Calculated properties

| crystal | symmetry | system | theory | result |
|---|---|---|---|---|
| TiV5Ga2 | P-4m2 | - | DFT (r2SCAN) | crystal density 6.36 g/cm³; decomposition energy (negative if stable) 44 meV per atom; cohesive energy per atom 4.47 eV/atom; density of states at the Fermi level 0.91 per eV per atom |
| NbNi3P3 | P21/m | spin-unpolarized | r2SCAN+rVV10 | crystal density 7.03 g/cm³; cohesive energy per atom 5.19 eV/atom; density of states at the Fermi level 0.20 per eV per atom |
| AuSbS3 | P-1 | - | r2SCAN+rVV10 | crystal density 6.10 g/cm³; decomposition energy (negative if stable) 112 meV per atom; cohesive energy per atom 3.25 eV/atom; density of states at the Fermi level 0.02 per eV per atom |
| CaTiP2O6 | P-1 | - | r2SCAN+U | crystal density 3.15 g/cm³; decomposition energy (negative if stable) 94 meV per atom |
| HfFe7Co8 | Pm-3m | - | DFT (r2SCAN) | crystal density 9.00 g/cm³; decomposition energy (negative if stable) 47 meV per atom; cohesive energy per atom 5.00 eV/atom; density of states at the Fermi level 0.31 per eV per atom |
| Zr2SbO6 | Cc | - | DFT (r2SCAN) | crystal density 6.09 g/cm³; decomposition energy (negative if stable) 36 meV per atom; cohesive energy per atom 6.40 eV/atom |
| RePdP2 | C2/m | - | r2SCAN+rVV10 | crystal density 9.32 g/cm³; decomposition energy (negative if stable) 46 meV per atom; cohesive energy per atom 5.31 eV/atom; density of states at the Fermi level 0.26 per eV per atom |
| VPt2Al4 | R-3m | - | DFT (r2SCAN) | crystal density 8.43 g/cm³; cohesive energy per atom 5.26 eV/atom; density of states at the Fermi level 0.359 per eV per atom |
| LiMgSc5V2N8 | P3m1 | - | DFT (r2SCAN) | crystal density 4.30 g/cm³; decomposition energy (negative if stable) 108 meV per atom; cohesive energy per atom 5.82 eV/atom; density of states at the Fermi level 0.10 per eV per atom |
| Ti6C2N | P42/mnm | - | DFT (r2SCAN) | crystal density 4.68 g/cm³; decomposition energy (negative if stable) 4 meV per atom; cohesive energy per atom 6.33 eV/atom; density of states at the Fermi level 0.57 per eV per atom |
| Ga2TaO5 | P21/c | spin-unpolarized | DFT (r2SCAN) | crystal density 7.08 g/cm³; cohesive energy per atom 5.91 eV/atom |
| Li2Ca5As2S3 | R-3m | - | r2SCAN+rVV10 | crystal density 2.94 g/cm³; decomposition energy (negative if stable) 43 meV per atom; cohesive energy per atom 4.29 eV/atom |